compound & space group & system & theory & electronic density of states near the Fermi level (within about 0.4 eV) [states/eV per atom] \\
\hline
Nb$_3$CN$_2$ & P$\bar{6}$m2, hexagonal & neutral Nb-site vacancy (next to 6 N), 24-atom simulation cell & rev-vdW-DF2 & 0.374 \\